First-principles data

Formula & Case & Method & Remark & Result \\
\hline
gaseous Co(O)H2 & name: dihydridooxocobalt & B2GP-PLYP-D3(BJ)//ωB97X-D3(BJ) & not checked against measurements; the double hybrid and the other functionals disagree; spin-contaminated; a species has a lower, rearranged form; this method's vertical and adiabatic electronic energies are in an impossible order, so at least one is poor; the neutral has a lower form & vertical electron affinity 3.32 eV \\
gaseous MnCp2 & name: bis(cyclopentadienyl)manganese & CCSD(T)//ωB97X-D3(BJ) & not checked against measurements; a ground state's spin is unsure & vertical electron affinity 0.58 eV; adiabatic electron affinity 0.92 eV \\